First-principles data

* Ag3 As2 Cs3 (R3̄m, No. 166): PBEsol, with HSE06's band energies acoustic-phonon share of the inverse hole mobility 1/μh (nearest 5%) 5 %, momentum relaxation time τm for holes 4 fs, c-axis hole mobility (tetragonal, trigonal or hexagonal crystal) 5 cm²/Vs, hole mobility along the highest-mobility axis (full matrix elements) 5 cm²/Vs, thermopower magnitude at a hole density of 10¹⁸ cm⁻³ from the same model 620 μV K⁻¹, hole density-of-states effective mass (HSE06 bands) 4.27 m_0
* NaAsS2 (P21/c): PBEsol, with HSE06's band energies acoustic-phonon share of the inverse hole mobility 1/μh (nearest 5%) 5 %, momentum relaxation time τm for holes 13 fs, hole mobility along the highest-mobility axis (full matrix elements) 18 cm²/Vs, thermopower magnitude at a hole density of 10¹⁸ cm⁻³ from the same model 510 μV K⁻¹, hole density-of-states effective mass (HSE06 bands) 1.86 m_0, μ(m*_DOS/m0)^(3/2) for holes 42 cm²/Vs
* As1 Cd1 La1 O1 (P4/nmm, No. 129), carriers: holes: PBEsol, with HSE06's band energies acoustic-phonon share of the inverse hole mobility 1/μh (nearest 5%) 5 %, hole density-of-states effective mass (HSE06 bands) 0.51 m_0
* Cd1 Mg2 Te3 (Cc, No. 9): PBEsol, with HSE06's band energies acoustic-phonon share of the inverse hole mobility 1/μh (nearest 5%) 10 %, momentum relaxation time τm for holes 20 fs, hole mobility along the highest-mobility axis (full matrix elements) 45 cm²/Vs, thermopower magnitude at a hole density of 10¹⁸ cm⁻³ from the same model 490 μV K⁻¹, hole density-of-states effective mass (HSE06 bands) 1.14 m_0, μ(m*_DOS/m0)^(3/2) for holes 53 cm²/Vs
* MgIn2S4 (Fd-3m): PBEsol, with HSE06's band energies acoustic-phonon share of the inverse hole mobility 1/μh (nearest 5%) 5 %, momentum relaxation time τm for holes 5 fs, hole mobility along the highest-mobility axis (full matrix elements) 4 cm²/Vs, thermopower magnitude at a hole density of 10¹⁸ cm⁻³ from the same model 690 μV K⁻¹, hole density-of-states effective mass (HSE06 bands) 4.72 m_0, μ(m*_DOS/m0)^(3/2) for holes 44 cm²/Vs
* silicon disulfide (SiS₂) (P4₂/nmc, No. 137): PBEsol, with HSE06's band energies acoustic-phonon share of the inverse hole mobility 1/μh (nearest 5%) 5 %, momentum relaxation time τm for holes 9 fs, c-axis hole mobility (tetragonal, trigonal or hexagonal crystal) 0.0 cm²/Vs, hole mobility along the highest-mobility axis (full matrix elements) 25 cm²/Vs, thermopower magnitude at a hole density of 10¹⁸ cm⁻³ from the same model 630 μV K⁻¹, hole density-of-states effective mass (HSE06 bands) 5.71 m_0
* chalcopyrite copper aluminum disulfide: PBEsol, with HSE06's band energies acoustic-phonon share of the inverse hole mobility 1/μh (nearest 5%) 5 %, momentum relaxation time τm for holes 44 fs, c-axis hole mobility (tetragonal, trigonal or hexagonal crystal) 85 cm²/Vs, hole mobility along the highest-mobility axis (full matrix elements) 85 cm²/Vs, thermopower magnitude at a hole density of 10¹⁸ cm⁻³ from the same model 470 μV K⁻¹, hole density-of-states effective mass (HSE06 bands) 1.14 m_0
* defect chalcopyrite zinc gallium telluride: PBEsol, with HSE06's band energies acoustic-phonon share of the inverse hole mobility 1/μh (nearest 5%) 5 %, momentum relaxation time τm for holes 44 fs, c-axis hole mobility (tetragonal, trigonal or hexagonal crystal) 120 cm²/Vs, hole mobility along the highest-mobility axis (full matrix elements) 150 cm²/Vs, thermopower magnitude at a hole density of 10¹⁸ cm⁻³ from the same model 420 μV K⁻¹, hole density-of-states effective mass (HSE06 bands) 0.55 m_0